Simulation summary

r²SCAN gives Al2B3N3P2 in Cm (under an applied pressure of 10 GPa) a hole mass (harmonic mean over directions) of 0.433 m_e.
rev-vdW-DF2 predicts that TaW2MoS8 in Pmm2 (at the lattice parameters of TaW2MoSe8) has a density of states within about 0.4 eV of the Fermi level of 0.269 states/eV per atom.